Calculated properties

[harmonic transition-state theory on optB88-vdW//rev-vdW-DF2] surface step CHOH* → CH* + OH* on Al-terminated ZrAl₃(110) with the D0₂₃ structure (remark: the same calculation in rev-vdW-DF2 missed its lab check on barriers): log10 kf(200 °C) in s⁻¹ = 11.0, log10 kf(300 °C) in s⁻¹ = 11.2, log10 kf(400 °C) in s⁻¹ = 11.4, 300 °C reverse rate constant per site at unit coverages, log10(k/s⁻¹) = -8.8
[harmonic transition-state theory on rev-vdW-DF2] H* release from Mo((CH₃)₃CN)2(N(CH₃)₂)2* to form Mo((CH₃)₃CN)2(CH₃NCH₂)(N(CH₃)₂)* on Mo(110) bearing a coadsorbed Al layer of 14.3 atoms per nm², cell cross-section 1.75 nm^2 (remark: this method missed its lab check on clean surfaces' barriers; may be too fast, as any rise to the separated fragments isn't counted): log10 kf(200 °C) in s⁻¹ = 2.7, log10 kf(300 °C) in s⁻¹ = 4.5, log10 kf(400 °C) in s⁻¹ = 5.8, common logarithm of the reaction probability per molecule striking the surface from the gas at 300 °C = -1.8
[harmonic transition-state theory on optB88-vdW//rev-vdW-DF2] reaction RhCl3* + H* → RhCl2* + HCl* on Si-terminated MnP-type RhSi(011) (axes b < a < c) precovered with 15.2 H per nm², cell cross-section 1.58 nm^2 (remark: the same calculation in rev-vdW-DF2 missed its lab check on clean surfaces' barriers; an adsorbed state may be short-lived; the barrier may be too low, as DFT didn't follow the whole path; a lower path may have been missed; may be too fast, as any rise to the separated fragments isn't counted): log10(kf/s⁻¹) at 200 °C, per site at unit coverages = 1.6, log10(kf/s⁻¹) at 300 °C, per site at unit coverages = 3.8, log10(kf/s⁻¹) at 400 °C, per site at unit coverages = 5.4
[harmonic transition-state theory on rev-vdW-DF2] reaction MoF₅* + SiH₃* → MoF₄* + SiH₃F* on tetragonal MoSi₂(110) with a mixed Mo/Si termination (remark: this method missed its lab check on barriers; a lower path, on which other bonds change too, may exist): log10(kf/s⁻¹) at 200 °C, per site at unit coverages = 4.3, log10(kf/s⁻¹) at 300 °C, per site at unit coverages = 5.7, log10(kf/s⁻¹) at 400 °C, per site at unit coverages = 6.8, 300 °C reverse rate constant per site at unit coverages, log10(k/s⁻¹) = -3.7
[harmonic transition-state theory on r2SCAN+rVV10//rev-vdW-DF2] reaction NiCl₂* → NiCl* + Cl* on Ni-terminated δ-Ni₂Si(100) (axes b < a < c) precovered with 9.6 O per nm², cell cross-section 1.05 nm^2 (remark: the same calculation in rev-vdW-DF2 missed its lab check on clean surfaces' barriers; the surface itself rearranges; an adsorbed state may be short-lived; it may split as it lands; the layer has a lower arrangement that the search missed; the barrier may be too high, as the path starts above the reactants' lowest state; the layer rearranges into a higher form than its reference, and a lower one may exist; may include a further rebuilding of the surface; the saddle is mainly another motion than the bond's breaking): log10 kf(200 °C) in s⁻¹ = 9.2, log10 kf(300 °C) in s⁻¹ = 9.7, log10 kf(400 °C) in s⁻¹ = 10.1
[harmonic transition-state theory on r2SCAN+rVV10//rev-vdW-DF2] reaction Ru(Me-amd)2(CO)2* → Ru(Me-amd)(CO)2* + Me-amd* on Ru(0001) precovered with 15.7 Zn per nm², 1.59 nm² cell, Me-amd: N,N'-dimethylacetamidinate (remark: the same calculation in rev-vdW-DF2 missed its lab check on clean surfaces' barriers; DFT didn't follow the whole path; may be too fast, as any rise to the separated fragments isn't counted): log10 kf(200 °C) in s⁻¹ = 6.8, log10 kf(300 °C) in s⁻¹ = 7.4, log10 kf(400 °C) in s⁻¹ = 7.8, common logarithm of the reaction probability per molecule striking the surface from the gas at 300 °C = -5.1
[harmonic transition-state theory on r2SCAN+rVV10//rev-vdW-DF2] Al(CH₃)₂Cl* → Al(CH₃)₂* + Cl* step on Al-terminated RuAl(100) at a CH₃ precoverage of 6.5 nm⁻², cell cross-section 1.07 nm^2 (remark: the same calculation in rev-vdW-DF2 missed its lab check on clean surfaces' barriers; an adsorbed state may be short-lived; the saddle has no imaginary mode on a rigid slab; the layer rearranges into a higher form than its reference, and a lower one may exist; may be too fast, as any rise to the separated fragments isn't counted): log10 kf(200 °C) in s⁻¹ = -0.6, log10 kf(300 °C) in s⁻¹ = 1.1, log10 kf(400 °C) in s⁻¹ = 2.3
[harmonic transition-state theory on rev-vdW-DF2] surface reaction BH₂OC(CH₃)(CHC(CH₃)(O))_ads → acac_ads + BH₂_ads on Co(0001), acac: acetylacetonate (remark: this method missed its lab check on barriers; a lower, chelated state may have been missed): log10 kf(200 °C) in s⁻¹ = 4.2, log10 kf(300 °C) in s⁻¹ = 5.8, log10 kf(400 °C) in s⁻¹ = 7.0
[harmonic transition-state theory on optB88-vdW//rev-vdW-DF2] reaction Pt(CH3)2(CO)2* → Pt(CH3)2(CO)* + CO* on Si-terminated PtSi(011) (axes b < a < c) precovered with 17.7 Pt per nm², cell cross-section 1.58 nm^2 (remark: the same calculation in rev-vdW-DF2 missed its lab check on clean surfaces' barriers; an adsorbed state may be short-lived; it may split as it lands; may be too fast, as any rise to the separated fragments isn't counted): log10 kf(200 °C) in s⁻¹ = 11.6, log10 kf(300 °C) in s⁻¹ = 11.8, log10 kf(400 °C) in s⁻¹ = 12.0
[harmonic transition-state theory on r2SCAN+rVV10//rev-vdW-DF2] CHCHCCHCHC* → CHCHCCHCH* + C* on Rh(100) (remark: the same calculation in rev-vdW-DF2 missed its lab check on barriers): log10 kf(200 °C) in s⁻¹ = 6.3, log10 kf(300 °C) in s⁻¹ = 7.5, log10 kf(400 °C) in s⁻¹ = 8.3, 300 °C reverse rate constant per site at unit coverages, log10(k/s⁻¹) = -0.2
[harmonic transition-state theory on r2SCAN+rVV10//rev-vdW-DF2] reaction AlH3(N(CH3)3)* → AlH3* + N(CH3)3* on Al-terminated Al3Ta(110) precovered with 17.9 Ta per nm², cell cross-section 1.4 nm^2 (remark: the same calculation in rev-vdW-DF2 missed its lab check on clean surfaces' barriers; a bond is so stretched that an adsorbate may be little more than its pieces; an adsorbed state may be short-lived; it may split as it lands; may be too fast, as any rise to the separated fragments isn't counted; further bonds break past the saddle): log10 kf(200 °C) in s⁻¹ = 4.4, log10 kf(300 °C) in s⁻¹ = 5.9, log10 kf(400 °C) in s⁻¹ = 7.0
[harmonic transition-state theory on rev-vdW-DF2] reaction AlH₃* + CuCl* → AlH₃Cl* + Cu* on Al/Cu-terminated θ-CuAl₂(101) (remark: this method missed its lab check on barriers): log10(kf/s⁻¹) at 200 °C, per site at unit coverages = 9.6, log10(kf/s⁻¹) at 300 °C, per site at unit coverages = 10.1, log10(kf/s⁻¹) at 400 °C, per site at unit coverages = 10.5, 300 °C reverse rate constant per site at unit coverages, log10(k/s⁻¹) = 10.5
[harmonic transition-state theory on optB88-vdW//rev-vdW-DF2] reaction (Cp)* → cyclo[CCHCHCHCH]* + H* on Ir(211) precovered with 5.5 O per nm², cell cross-section 1.09 nm^2 (remark: the same calculation in rev-vdW-DF2 missed its lab check on clean surfaces' barriers): log10 kf(200 °C) in s⁻¹ = 3.8, log10 kf(300 °C) in s⁻¹ = 5.5, log10 kf(400 °C) in s⁻¹ = 6.8, 300 °C reverse rate constant per site at unit coverages, log10(k/s⁻¹) = 7.1
[harmonic transition-state theory on RPBE//rev-vdW-DF2] reaction Ti(N(CH3)2)3(Cp)* → Ti(N(CH3)2)2(Cp)* + N(CH3)2* on Si-terminated C54-TiSi2(111) precovered with 2.8 (Cp) per nm², cell cross-section 1.82 nm^2 (remark: may be too fast, as any rise to the separated fragments isn't counted; the reactant is unbound in this method, so this means little): log10 kf(200 °C) in s⁻¹ = -11.7, log10 kf(300 °C) in s⁻¹ = -7.6, log10 kf(400 °C) in s⁻¹ = -4.8
[harmonic transition-state theory on optB88-vdW//rev-vdW-DF2] the reaction Co(iPr-dad)2* → Co(iPr-dad)* + iPr-dad* on Si-terminated CoSi2(111) precovered with 6.1 H per nm², 1.49 nm² cell, iPr-dad: 1,4-diisopropyl-1,4-diazabutadiene (remark: the same calculation in rev-vdW-DF2 missed its lab check on clean surfaces' barriers; a structure isn't fully relaxed; may be too fast, as any rise to the separated fragments isn't counted): log10 kf(200 °C) in s⁻¹ = 0.5, log10 kf(300 °C) in s⁻¹ = 2.5, log10 kf(400 °C) in s⁻¹ = 4.0
[harmonic transition-state theory on RPBE//rev-vdW-DF2] SiHCl₃(ads) → SiCl₃(ads) + H(ads) on Si-terminated IrSi(011), axes b < a < c, at an Si precoverage of 7.6 nm⁻², cell cross-section 1.57 nm^2 (remark: may be too fast, as any rise to the separated fragments isn't counted; the reactant is unbound in this method, so this means little): log10 kf(200 °C) in s⁻¹ = 8.1, log10 kf(300 °C) in s⁻¹ = 8.8, log10 kf(400 °C) in s⁻¹ = 9.2
[harmonic transition-state theory on RPBE//rev-vdW-DF2] reaction Ta(N(CH3)2)5* → Ta(N(CH3)2)4* + N(CH3)2* on N-terminated ε-TaN(10-11) (remark: the reactant is unbound in this method, so this means little): log10 kf(200 °C) in s⁻¹ = 13.0, log10 kf(300 °C) in s⁻¹ = 13.1, log10 kf(400 °C) in s⁻¹ = 13.1
[harmonic transition-state theory on RPBE//rev-vdW-DF2] dissociation of adsorbed BBr₂ into adsorbed BBr and Br on W(110): log10 kf(200 °C) in s⁻¹ = 12.2, log10 kf(300 °C) in s⁻¹ = 12.2, log10 kf(400 °C) in s⁻¹ = 12.2, 300 °C reverse rate constant per site at unit coverages, log10(k/s⁻¹) = 1.0
[harmonic transition-state theory on r2SCAN+rVV10//rev-vdW-DF2] reaction MoHCp2* → MoH(Cp)* + (Cp)* on Si-terminated Mo5Si3(110) (remark: the same calculation in rev-vdW-DF2 missed its lab check on barriers; the barrier may be far too high, as the path may not begin at the reactant's lowest pose): log10 kf(200 °C) in s⁻¹ = 7.1, log10 kf(300 °C) in s⁻¹ = 8.2, log10 kf(400 °C) in s⁻¹ = 8.9, 300 °C reverse rate constant per site at unit coverages, log10(k/s⁻¹) = -0.8
[harmonic transition-state theory on rev-vdW-DF2] H transfer from adsorbed CH₂C(CH₂)NH to the Ni/Si-terminated NiSi(010) surface (unit cell with b < a < c) to give CH₂C(CH₂)N* and H* (remark: this method missed its lab check on barriers): log10 kf(200 °C) in s⁻¹ = 2.2, log10 kf(300 °C) in s⁻¹ = 4.1, log10 kf(400 °C) in s⁻¹ = 5.4, 300 °C reverse rate constant per site at unit coverages, log10(k/s⁻¹) = 3.7
[harmonic transition-state theory on RPBE//rev-vdW-DF2] conversion of adsorbed NiCl₂ and adsorbed silicon into adsorbed NiCl and adsorbed SiCl on Ni(111) (remark: the saddle is only one stage's, and another may be higher; a lower minimum lies just before the saddle; DFT didn't follow the whole path): log10(kf/s⁻¹) at 200 °C, per site at unit coverages = 12.0, log10(kf/s⁻¹) at 300 °C, per site at unit coverages = 12.1, log10(kf/s⁻¹) at 400 °C, per site at unit coverages = 12.2
[harmonic transition-state theory on r2SCAN+rVV10//rev-vdW-DF2] surface decomposition of AlClI* to AlCl* + I* on the Al termination of NiAl(100) (remark: the same calculation in rev-vdW-DF2 missed its lab check on barriers; the saddle is mainly another motion than the bond's breaking): log10 kf(200 °C) in s⁻¹ = 12.0, log10 kf(300 °C) in s⁻¹ = 12.1, log10 kf(400 °C) in s⁻¹ = 12.1, 300 °C reverse rate constant per site at unit coverages, log10(k/s⁻¹) = 5.5
[harmonic transition-state theory on r2SCAN+rVV10//rev-vdW-DF2] the reaction Nb(CH3)* → Nb* + CH3* on Si-terminated NbSi2(10-12) precovered with 9.8 Si per nm², 1.53 nm² cell (remark: the same calculation in rev-vdW-DF2 missed its lab check on clean surfaces' barriers; the surface itself rearranges): log10 kf(200 °C) in s⁻¹ = 4.8, log10 kf(300 °C) in s⁻¹ = 5.9, log10 kf(400 °C) in s⁻¹ = 6.7, 300 °C reverse rate constant per site at unit coverages, log10(k/s⁻¹) = -0.3
[harmonic transition-state theory on r2SCAN+rVV10//rev-vdW-DF2] elementary step Si₂Cl₆* → 2 SiCl₃* on a CoSi(100) slab exposing both Co and Si and precovered with 3.4 CO/nm², cell cross-section 1.17 nm^2 (remark: the same calculation in rev-vdW-DF2 missed its lab check on clean surfaces' barriers; only an estimate, as no saddle converged; the slab's lower magnetic state isn't used; may be too fast, as any rise to the separated fragments isn't counted): log10 kf(200 °C) in s⁻¹ = 3.0, log10 kf(300 °C) in s⁻¹ = 4.7, log10 kf(400 °C) in s⁻¹ = 5.9
[harmonic transition-state theory on r2SCAN+rVV10//rev-vdW-DF2] reaction ZrBr4* + Si* → ZrBr3* + SiBr* on Si-terminated ZrSi2(021) (axes c < a < b) (remark: the same calculation in rev-vdW-DF2 missed its lab check on barriers; the saddle has no imaginary mode on a rigid slab): log10(kf/s⁻¹) at 200 °C, per site at unit coverages = 8.9, log10(kf/s⁻¹) at 300 °C, per site at unit coverages = 9.6, log10(kf/s⁻¹) at 400 °C, per site at unit coverages = 10.0, 300 °C reverse rate constant per site at unit coverages, log10(k/s⁻¹) = 5.4
[harmonic transition-state theory on optB88-vdW//rev-vdW-DF2] conversion of adsorbed C₂H₄ to 2 CH₂ adsorbates on the (210) surface of HfSi (Si-terminated, axis order b < c < a) (remark: the same calculation in rev-vdW-DF2 missed its lab check on barriers): log10 kf(200 °C) in s⁻¹ = -1.3, log10 kf(300 °C) in s⁻¹ = 1.0, log10 kf(400 °C) in s⁻¹ = 2.6, 300 °C reverse rate constant per site at unit coverages, log10(k/s⁻¹) = -1.7, common logarithm of the reaction probability per molecule striking the surface from the gas at 300 °C = -7.4
[harmonic transition-state theory on r2SCAN+rVV10//rev-vdW-DF2] conversion of adsorbed AlCl₃ and adsorbed NiCl₂ into adsorbed AlCl₄ and adsorbed NiCl on Al-terminated Ni₂Al₃(101̄1) (remark: the same calculation in rev-vdW-DF2 missed its lab check on barriers): log10(kf/s⁻¹) at 200 °C, per site at unit coverages = -0.8, log10(kf/s⁻¹) at 300 °C, per site at unit coverages = 1.5, log10(kf/s⁻¹) at 400 °C, per site at unit coverages = 3.1, 300 °C reverse rate constant per site at unit coverages, log10(k/s⁻¹) = 7.0
[harmonic transition-state theory on rev-vdW-DF2] reaction Al(CH3CH(CH2)CH3)3* → Al(CH3CH(CH2)CH3)2* + CH3CH(CH2)CH3* on Al/Sc-terminated Al3Sc(111) precovered with 2.5 CH3CH(CH2)CH3 per nm², cell cross-section 2.03 nm^2 (remark: this method missed its lab check on clean surfaces' barriers; may be too fast, as any rise to the separated fragments isn't counted): log10 kf(200 °C) in s⁻¹ = 7.7, log10 kf(300 °C) in s⁻¹ = 8.4, log10 kf(400 °C) in s⁻¹ = 8.8